At the HSE06 on r2SCAN+rVV10 geometries level, a free-standing (011) film of 8 cation layers cut from polar orthorhombic (Pca21) Hf0.5Zr0.5O2 (polar axis c, Hf and Zr in alternate planes, with 3 × (O replaced by NH) on each face per 37 Å² cell) (remark: not checked against measurements; includes the effect of the field from its faces' net charge; the bare film is only metastable; it may have no barrier to the lower form; only metastable) shows an energy change from the bare film (per O replaced by NH, taking up NH3 and giving off H2O, negative if favorable) of 0.938 eV. According to rev-vdW-DF2, atomic Cl adsorbed on Si-terminated NbSi2(10-12) precovered with 6.5 Br per nm² (1.53 nm² cell) (remark: this method missed its lab check on clean surfaces; the surface itself rearranges) has an adsorption energy (negative if bound) of -3.00 eV and a change in adsorption energy from the clean surface (positive if weaker) of 0.73 eV. At the DFT-r2SCAN level, an In atom (bonded to 6 O; 3.03 Å from the defect) at interstitial H (charge -1; as a hydroxyl; nearest metals Zn at 2.6 Å, In at 2.6 Å, In at 2.9 Å, In at 2.9 Å and In at 3.0 Å) in amorphous indium gallium zinc oxide with an atomic ratio of In:Ga:Zn = 2:1:2 (remark: such values missed their lab check, which had only other elements; a learned potential made the glass; it may ionize in a larger cell; metals trap two of the electrons, and in HSE06 such forms are almost never as stable as charge +1) shows a quadrupole coupling C_Q of ¹¹⁵In of 206 MHz and a field-gradient asymmetry η of 0.63. According to DFT-PBEsol, Heᵢ migration in bcc Ta (path: the lowest for long-range travel) (remark: this method missed its lab check) has a lowest principal value of the saddle's elastic dipole less the ground state's orientation average (positive if it expands the crystal) of -0.2 eV, a middle principal value of the saddle's elastic dipole less the ground state's orientation average (positive if it expands the crystal) of 0.5 eV and a highest principal value of the saddle's elastic dipole less the ground state's orientation average (positive if it expands the crystal) of 1.2 eV. At the DFT-r2SCAN level, a H-for-Se substitution (H_Se) in ordered Mg₀.₁₂₅Zn₀.₈₇₅Se (F-43m, No. 216) (ordered alloy, 16e site, first shell of 3 Zn and 1 Mg atoms, mean neighbour distance 2.47 Å) shows a Bader charge of the H atom (defect charge +1) of -0.61 e and a Bader charge of the H atom (defect charge -1) of -0.60 e. According to DD-r2SCAN, the S-S pair (S_Si–S_Si) in diamond cubic Si (Fd-3m, No. 227) (global-minimum configuration found for each charge state) has a lowest principal value of the elastic dipole (positive if it expands the crystal) (charge 0) of -3.6 eV, a middle principal value of the elastic dipole (positive if it expands the crystal) (charge 0) of -3.6 eV and a highest principal value of the elastic dipole (positive if it expands the crystal) (charge 0) of 3.6 eV. According to DFT-r2SCAN, an In atom (bonded to 5 O; 2.19 Å from the defect) at an O vacancy (charge +2; the missing O was bonded to 2 In and 2 Zn; nearest metals Zn at 2.1 Å, In at 2.2 Å, In at 2.3 Å, Zn at 2.5 Å and Ga at 2.7 Å) in non-crystalline InGaZnO₄ formed by cooling at 3 kelvin per picosecond (remark: such values missed their lab check, which had only other elements; a learned potential made the glass; includes a lasting rearrangement of the glass; the sign means little, as η is near 1) has a quadrupole coupling C_Q of ¹¹⁵In of -201 MHz and a field-gradient asymmetry η of 0.90. According to DFT-HSE06, Ca on Zr's site next to Ta on Zr's site in monoclinic ZrO2 (P21/c) (in its lowest form at each charge) (remark: its two charges lie on unlike sites or axes; not checked against measurements) has a transition level above valence band (-1/-2) of 4.99 eV, a pressure coefficient of the transition level's height above the valence band (-1/-2) of 8 meV/GPa and a pressure coefficient of the transition level's depth below the conduction band (-1/-2) of -11 meV/GPa. At the r2SCAN+rVV10 level, a Pd interstitial defect (Pdᵢ) in ordered Mg₀.₇₅Cd₀.₂₅Te (P-43m, No. 215) (alloy with ordered site occupancies) shows a distance from the Pd atom to its nearest neighbour, Te (charge +1) of 2.69 Å and a distance from the Pd atom to its nearest neighbour, Te (charge 0) of 2.76 Å. According to optB88-vdW//rev-vdW-DF2, the reaction HCOOH* → HCO* + OH* on Ru(10-15) precovered with 1.2 dmpd per nm² (1.69 nm² cell, dmpd: 2,4-dimethylpentadienyl) (remark: the same calculation in rev-vdW-DF2 missed its lab check on clean surfaces' barriers; any barrier to entering the layer is left out) has an energy of the transition state relative to the gas-phase reactant of -0.93 eV. At the DFT-r2SCAN level, Se on P's site next to interstitial H in zinc-blende InP (F-43m) (in its lowest form at each charge) (remark: the pair may not be bound) shows a transition level above valence band (+2/0) of 0.55 eV, a pressure coefficient of the transition level's height above the valence band (+2/0) of -43 meV/GPa and a pressure coefficient of the transition level's depth below the conduction band (+2/0) of 128 meV/GPa. According to RPBE at r2SCAN's lattice, the Ti-H pair (Ti_Mg–Hᵢ) in rock-salt MgO (charge state -1, C_3v symmetry) has a bond length H-Ti (at the defect) of 1.665 Å. At the r2SCAN on HSE06 geometries level, the Hf-Ti pair (Hf_Al–Ti_Al) in wurtzite AlN (P6₃mc, No. 186) (charge 0, spin 1, about C1 symmetry, nucleus: Ti with 4 N at 1.99 to 2.11 Å, part of the defect and with the most spin) (remark: not checked against measurements) shows a quadrupole coupling eQVzz/h of ⁴⁷Ti of -32.5 MHz. At the LAK ΔSCF on r2SCAN geometries level, a Zn atom (with a share of the trapped electrons; neighbours O at 1.92, 1.98 and 2.34 Å; nearest metal Zn at 2.51 Å; 1.62 Å from the defect) at an O vacancy (charge 0; the missing O was bonded to 2 In and 2 Zn; nearest metals Zn at 1.5 Å, Zn at 1.6 Å, In at 2.3 Å, In at 2.6 Å and Zn at 2.9 Å) in amorphous In-Zn oxide (In:Zn = 1:2) (remark: not checked against measurements; a learned potential made the glass) shows a core-level Zn 2p binding-energy shift (relative to its element's mean in the defect-free film) of 0.07 eV. At the rev-vdW-DF2 level, the band of the antisymmetric N-H stretch of hydrogen-bonded NH2 bonded to Si (one mode per cell) at the reacting site after the step N-H* + SiMe3(NMe2) → N-SiMe3* + HNMe2 on amorphous Si3N4 with 4.3 NH2 and 4.3 NH per nm² (1.2 nm² cell) (remark: one small patch, and a learned potential made the glass; the product may have lower forms) shows a mean length of the stretching bonds of 1.020 Å. According to DD-PBE0 on HSE06 geometries, Ge on Si's site next to vanadium (V, which isn't a vacancy) on Si's site in 4H-SiC (P63mc) (4H polytype, charge 0, spin 1/2, on the hexagonal site of Si and the quasi-cubic site of Si, about Cs symmetry, nucleus: V with 4 C at 1.95 to 1.98 Å, part of the defect and with the most spin) (remark: transition-metal guests' couplings missed their lab check; the orbital term is left out, and may be large) has an isotropic ⁵¹V hyperfine coupling a of -61.4 MHz and an axial ⁵¹V hyperfine coupling b (A∥ = a + 2b) of -91.2 MHz. According to RPBE on rescaled rev-vdW-DF2 geometries, Ta substituting for one Co atom in the outermost layer of the ferromagnetic Co(0001) surface (remark: the same calculation in rev-vdW-DF2 missed its lab check on pure metals) has a substitution energy (Ta taken from solid Ta, Co returned to ferromagnetic solid Co) of 0.17 eV and a segregation energy (from the like site 4.0 Å deep, negative if this site is favored) of 0.08 eV. According to HSE06 on r2SCAN geometries, an O atom (of a hydroxyl; neighbours Zn at 2.00 Å (which has 4 O), In at 2.32 Å (6 O), In at 2.46 Å (6 O); H at 0.969 Å; 0.97 Å from the defect) at an O vacancy holding two H (charge +2; as one H on metal and a hydroxyl; the missing O was bonded to 1 In and 2 Zn; nearest metals Zn at 1.7 Å, In at 2.1 Å, Zn at 2.5 Å, In at 3.4 Å and In at 3.5 Å) in amorphous In-Zn oxide (In:Zn = 2:1) (remark: such values missed their lab check; a learned potential made the glass) has a quadrupole coupling C_Q of ¹⁷O of -6.16 MHz and a field-gradient asymmetry η of 0.44. At the G0W0@ωB97X-D3(BJ)//ωB97X-D3(BJ) level, gaseous WF5(NEtMe) (name: (ethylmethylamido)pentafluorotungsten) (remark: not checked against measurements) shows a binding energy of occupied level 19 (counted from the highest, with levels of like energy grouped) of 17.9 eV, a binding energy of occupied level 20 (counted from the highest, with levels of like energy grouped) of 18.1 eV, a binding energy of occupied level 21 (counted from the highest, with levels of like energy grouped) of 20.6 eV, a binding energy of occupied level 22 (counted from the highest, with levels of like energy grouped) of 22.9 eV, a binding energy of occupied level 23 (counted from the highest, with levels of like energy grouped) of 25.0 eV and a binding energy of occupied level 24 (counted from the highest, with levels of like energy grouped) of 29.0 eV. According to r2SCAN on r2SCAN+rVV10 geometries, the reaction Si-O + H2S → Si-SH + H-O of one molecule with one Si-O bond in organosilicate glass (SiCOH) with CH2 as a quarter of its bridges (modelled as Si32C16O48H32) (at one 1.63 Å bond picked as typical, with the attacked Si bonded to 4 O, and the leaving O to 2 Si at an angle of 144° to the bond) (remark: not checked against measurements; the glass is a bond-switching model) has an energy of the molecule beside the bond before it reacts (relative to the free gas and the empty glass) of -0.24 eV. According to rev-vdW-DF2 + harmonic transition-state theory, inward diffusion of C at the Al/Ru-terminated RuAl(110) surface (1.3 C atoms/nm², from its most stable site on the surface to that up to 2.15 Å deep) (remark: not checked against measurements) has a log10 of the rate constant in s⁻¹ (200 °C) of 0.3, a log10 of the rate constant in s⁻¹ (300 °C) of 2.4 and a log10 of the rate constant in s⁻¹ (400 °C) of 3.9. At the rev-vdW-DF2 level, the band of the Si-O stretch of OH bonded to Si (2 modes per cell) at the reacting site before the step O-Ru(C5H5)* + H2O + H2O → O-Ru(OH)* + CpH + H2O (earlier: RuCp2 binds at O-H and loses Cp as CpH) on α-cristobalite SiO2(101) with 4.9 single silanols per nm² (1.6 nm² cell) (remark: such values missed their lab check in r2SCAN+rVV10) shows a harmonic wavenumber (intensity-weighted mean) of 887 cm-1. According to HSE06-D3(BJ)//r2SCAN+rVV10, the reaction Ga(OiPr)2* + iPrOH(g) → Ga(OiPr)3* + H* (on O) at a top Ga atom (originally bonded to 3 O) on clean β-Ga₂O₃(010) surface (A = 1.37 nm² per surface cell) (remark: not checked against measurements; a state may be metastable; the surface is metastable, as it has a lower form) has a reaction energy of the ligand's uptake of -1.32 eV. At the rev-vdW-DF2 level, the surface step COOH* → CO* + OH* on aluminum/copper-terminated η2-CuAl(001), cell axes b < c < a shows a C-O distance in the transition state (breaking bond) of 1.84 Å, a magnitude of the transition state's imaginary frequency (rigid slab) of 192 cm-1, a net Bader charge on the adsorbate in the transition state of -1.42 e and a zero-point correction to the forward barrier of -0.10 eV.